Computed values

When Mg6Pt5Ga (space group Immm) is calculated with r2SCAN, the unscreened free-electron (Drude) plasma energy is 5.82 eV, the smallest principal Drude plasma energy ħω_p is 4.74 eV, the lowest plasmon energy ħω_pl is 13.82 eV, the −ε′/ε″ (633 nm) is 0.73, the opaque-surface solar absorptance α<sub>sol</sub> is 29 % and the visible light transmittance of a 10 nm film is 30 %.

When SrMg4Ni (space group Pmma) is calculated with r2SCAN, the unscreened free-electron (Drude) plasma energy is 4.34 eV, the smallest principal Drude plasma energy ħω_p is 3.51 eV, the lowest plasmon energy ħω_pl is 10.02 eV, the −ε′/ε″ (633 nm) is 0.54, the opaque-surface solar absorptance α<sub>sol</sub> is 29 % and the visible light transmittance of a 10 nm film is 26 %.

We ran r2SCAN on LaAu<sub>2</sub>Ga<sub>2</sub>Sn (space group P-3m1) and found that its unscreened free-electron (Drude) plasma energy is 5.02 eV, its smallest principal Drude plasma energy ħω_p is 3.91 eV, its lowest plasmon energy ħω_pl is 12.60 eV, its −ε′/ε″ (633 nm) is 0.45, its opaque-surface solar absorptance α<sub>sol</sub> is 31 % and its visible light transmittance of a 10 nm film is 21 %.

When CsV<sub>3</sub>F<sub>9</sub> (space group P6/mmm) is calculated with r²SCAN+U, the unscreened free-electron (Drude) plasma energy is 1.15 eV, the smallest principal Drude plasma energy ħω_p is 0.64 eV, the lowest plasmon energy ħω_pl is 1.12 eV, the interband transition threshold is 5.40 eV, the energy width of the transparent range above the plasmon is 4.28 eV and the opaque-surface solar absorptance α<sub>sol</sub> is 91 %.

When YNi<sub>4</sub>Au<sub>3</sub>O<sub>12</sub> (space group Im-3) is calculated with r²SCAN+U, the unscreened free-electron (Drude) plasma energy is 2.52 eV, the opaque-surface solar absorptance α<sub>sol</sub> is 69 %, the visible light transmittance of a 10 nm film is 73 % and the mean imaginary part of the interband dielectric function from 800 to 2500 nm is 10.

We ran r2SCAN on Y<sub>4</sub>Rh<sub>7</sub>Bi<sub>6</sub> (space group Im-3m) and found that its unscreened free-electron (Drude) plasma energy is 2.71 eV, its lowest plasmon energy ħω_pl is 14.33 eV, its opaque-surface solar absorptance α<sub>sol</sub> is 46 %, its visible light transmittance of a 10 nm film is 27 % and its mean imaginary part of the interband dielectric function from 800 to 2500 nm is 35.

When Ba<sub>2</sub>RhZn (space group R3m) is calculated with r²SCAN+rVV10, the unscreened free-electron (Drude) plasma energy is 2.61 eV, the smallest principal Drude plasma energy ħω_p is 2.50 eV, the lowest plasmon energy ħω_pl is 4.83 eV, the energy width of the transparent range above the plasmon is 0.00 eV, the opaque-surface solar absorptance α<sub>sol</sub> is 50 % and the visible light transmittance of a 10 nm film is 34 %.

We ran r2SCAN on Hf<sub>2</sub>NiPt<sub>5</sub> (space group Pbam) and found that its unscreened free-electron (Drude) plasma energy is 2.33 eV, its lowest plasmon energy ħω_pl is 13.57 eV, its interband transition threshold is 0.56 eV, its opaque-surface solar absorptance α<sub>sol</sub> is 44 %, its visible light transmittance of a 10 nm film is 13 % and its hyperbolic window width is 0.00 eV.

When Ca<sub>5</sub>Cu<sub>2</sub>Ga (space group I4/mcm) is calculated with r2SCAN, the unscreened free-electron (Drude) plasma energy is 2.46 eV, the lowest plasmon energy ħω_pl is 10.55 eV, the −ε′/ε″ (633 nm) is 0.81, the opaque-surface solar absorptance α<sub>sol</sub> is 34 %, the visible light transmittance of a 10 nm film is 40 % and the hyperbolic window width is 0.00 eV.

When Mg<sub>3</sub>Pt<sub>4</sub>Ge<sub>4</sub> (space group Immm) is calculated with r2SCAN, the unscreened free-electron (Drude) plasma energy is 4.89 eV, the smallest principal Drude plasma energy ħω_p is 4.26 eV, the lowest plasmon energy ħω_pl is 18.05 eV, the −ε′/ε″ (633 nm) is 0.21, the opaque-surface solar absorptance α<sub>sol</sub> is 38 % and the visible light transmittance of a 10 nm film is 25 %.

We ran r2SCAN on Ca<sub>5</sub>Mg<sub>2</sub>In (space group Pbam) and found that its unscreened free-electron (Drude) plasma energy is 2.81 eV, its smallest principal Drude plasma energy ħω_p is 2.59 eV, its lowest plasmon energy ħω_pl is 9.72 eV, its −ε′/ε″ (633 nm) is 1.1, its opaque-surface solar absorptance α<sub>sol</sub> is 29 % and its visible light transmittance of a 10 nm film is 48 %.

When YCu<sub>2</sub>In<sub>3</sub> (space group P6/mmm) is calculated with r2SCAN, the unscreened free-electron (Drude) plasma energy is 4.41 eV, the smallest principal Drude plasma energy ħω_p is 4.25 eV, the lowest plasmon energy ħω_pl is 12.34 eV, the −ε′/ε″ (633 nm) is 0.28, the opaque-surface solar absorptance α<sub>sol</sub> is 38 % and the visible light transmittance of a 10 nm film is 18 %.

When Sr2Pt6GeSi (space group C2/m) is calculated with r2SCAN, the unscreened free-electron (Drude) plasma energy is 3.57 eV, the smallest principal Drude plasma energy ħω_p is 3.19 eV, the lowest plasmon energy ħω_pl is 12.13 eV, the −ε′/ε″ (633 nm) is 0.02, the opaque-surface solar absorptance α<sub>sol</sub> is 44 % and the visible light transmittance of a 10 nm film is 25 %.

When Na<sub>3</sub>Li<sub>4</sub>Sn<sub>2</sub> (space group P-3m1) is calculated with r2SCAN, the unscreened free-electron (Drude) plasma energy is 2.93 eV, the smallest principal Drude plasma energy ħω_p is 1.24 eV, the lowest plasmon energy ħω_pl is 1.07 eV, the energy width of the transparent range above the plasmon is 0.00 eV, the −ε′/ε″ (633 nm) is 0.22 and the opaque-surface solar absorptance α<sub>sol</sub> is 54 %.

We ran r2SCAN on YRu<sub>6</sub>As<sub>4</sub> (space group P-6m2) and found that its unscreened free-electron (Drude) plasma energy is 2.89 eV, its smallest principal Drude plasma energy ħω_p is 2.25 eV, its lowest plasmon energy ħω_pl is 21.99 eV, its opaque-surface solar absorptance α<sub>sol</sub> is 45 %, its visible light transmittance of a 10 nm film is 20 % and its hyperbolic window width is 0.00 eV.

We ran r2SCAN on TaCo<sub>4</sub>Ir (space group F-43m) and found that its unscreened free-electron (Drude) plasma energy is 3.12 eV, its lowest plasmon energy ħω_pl is 10.70 eV, its opaque-surface solar absorptance α<sub>sol</sub> is 38 %, its visible light transmittance of a 10 nm film is 18 % and its mean imaginary part of the interband dielectric function from 800 to 2500 nm is 61.